Simulation summary

With r2SCAN+rVV10, we obtain for MoO2Cl2 adsorbed on a full inhibitor layer of hexafluoroacetylacetone (enol) (bound by Hhfac → C5HO2F6* + ½ H2; 2.8 per nm²), less one molecule per cell, on bare TiN(100) (1.78 nm² cell) (remark: not checked against measurements; its electronic state is in doubt) a molecular ΔE_ads (negative for binding) of -2.97 eV.

With r2SCAN+rVV10, we obtain for bis(tert-butylimido)bis(dimethylamido)molybdenum adsorbed on a full inhibitor layer of butanethiol (bound by BuSH → C4H9S* + ½ H2; 6.1 per nm²), less one molecule per cell, on clean tungsten (110) surface (slab cell with a surface area of 1.48 nm²) (remark: not checked against measurements; the reference layer relaxed to a lower form) a molecular ΔE_ads (negative for binding) of -0.76 eV.

With rev-vdW-DF2//r2SCAN+rVV10, we obtain for (1-ethyl-1,4-cyclohexadiene)(ethylbenzene)ruthenium adsorbed on a full inhibitor layer of acetic acid (bound by AcOH → C2H3O2* + ½ H2; 6.7 per nm²) on clean copper (111) surface (slab cell with a surface area of 1.48 nm²) (remark: not checked against measurements) a molecular ΔE_ads (negative for binding) of -0.50 eV.

With ωB97M-V//r2SCAN+rVV10, we obtain for MoO2Cl2 adsorbed on a full inhibitor layer of phenylphosphonic acid (bound by PhPO3H2 + OH* → PC6H6O3* + H2O; 3.4 per nm²), less one molecule per cell, on amorphous SiO₂ with 4.1 OH per 100 Å² of surface (slab cell with a surface area of 1.45 nm²) (remark: not checked against measurements; one patch of a glass that a learned potential made; the slab has a lower form) a molecular ΔE_ads (negative for binding) of -1.48 eV.

With ωB97M-V//r2SCAN+rVV10, we obtain for tetrakis(ethylmethylamido)hafnium adsorbed on amorphous HfO₂ bearing 6.7 fluorine atoms per square nanometer (slab cell with a surface area of 1.19 nm²) (remark: not checked against measurements; crowded by its periodic images; one patch of a glass that a learned potential made; the slab has a lower form) a molecular ΔE_ads (negative for binding) of -3.03 eV.

Calculations on MoO2Cl2 adsorbed on a full inhibitor layer of aniline (bound by aniline → C6H6N* + ½ H2; 3.9 per nm²) on bare cubic TaN(100), distorted (slab cell with a surface area of 1.54 nm²) with r2SCAN+rVV10 (remark: not checked against measurements; its electronic state is in doubt; the adsorbed precursor is ionized, so this holds only at about one per cell; the ideal slab's distortion is peculiar to this cell) yield a molecular ΔE_ads (negative for binding) of -1.49 eV.

With HSE06-D3(BJ)//r2SCAN+rVV10, we obtain for (1,3-cyclohexadiene)(methylcyclopentadienyl)iridium adsorbed on NH₂/NH-terminated amorphous Si₃N₄ (4.3 NH₂/nm², 4.3 NH/nm²) (slab cell with a surface area of 1.16 nm²) (remark: not checked against measurements; one patch of a glass that a learned potential made; the slab has a lower form) a molecular ΔE_ads (negative for binding) of -1.07 eV.

With rev-vdW-DF2//r2SCAN+rVV10, we obtain for bis(ethylcyclopentadienyl)ruthenium adsorbed on a full inhibitor layer of 1-hexene (bound by BuCHCH2 → C6H11* + ½ H2; 4.4 per nm²), less one molecule per cell, on bare Ru(0001) (1.57 nm² cell) (remark: not checked against measurements) a molecular ΔE_ads (negative for binding) of -0.88 eV.

Calculations on Si(NCO)4 adsorbed on a full inhibitor layer of aniline (bound by aniline → C6H6N* + ½ H2; 2.6 per nm²) on clean molybdenum (110) surface (slab cell with a surface area of 1.54 nm²) with rev-vdW-DF2//r2SCAN+rVV10 (remark: not checked against measurements) yield a molecular ΔE_ads (negative for binding) of -0.65 eV.

Calculations on MoCl5 adsorbed on a full inhibitor layer of trimethoxy(propyl)silane (bound by Si(nPr)(OMe)3 + H* → SiC5H13O2* + CH4O; 2.0 per nm²) on amorphous WO3 with 4.1 OH per nm² (a model of tungsten's native oxide) (1.46 nm² cell) with optB88-vdW//r2SCAN+rVV10 (remark: not checked against measurements; one patch of a glass that a learned potential made) yield a molecular ΔE_ads (negative for binding) of -0.72 eV.

With rev-vdW-DF2//r2SCAN+rVV10, we obtain for tetrakis(dimethylamido)hafnium adsorbed on OH-terminated hexagonal La₂O₃(0001) at a coverage of 10.0 OH nm⁻² (slab cell with a surface area of 1.20 nm²) (remark: not checked against measurements; includes a rearrangement of the surface; the slab has a lower form; the surface has many forms, and lower ones may exist) a molecular ΔE_ads (negative for binding) of -1.44 eV.

Calculations on H2O adsorbed on a full inhibitor layer of (dimethylamino)trimethylsilane (bound by SiMe3(NMe2) → SiC5H14N* + ½ H2; 2.0 per nm²) on bare Co(0001) (1.47 nm² cell) with RPBE//r2SCAN+rVV10 (remark: r2SCAN+rVV10 missed its lab check on layers' densities and losses) yield a molecular ΔE_ads (negative for binding) of 0.01 eV.